Computed values

Crystal  Space group  Case  Theory  Result
AcAs  Fm-3m  -  r2SCAN meta-GGA  total magnetic moment per atom 0.00 μB/atom
PdAg  Pm-3m  (211) surface  r2SCAN meta-GGA  work function φ 4.84 eV
ZrAuIn  F-43m  -  r2SCAN meta-GGA  ion-clamped dielectric constant (r²SCAN) 20.70
Ca2TbRuO6  P21/c  (10-1) face  r2SCAN meta-GGA  surface energy γ 1.33 J m⁻²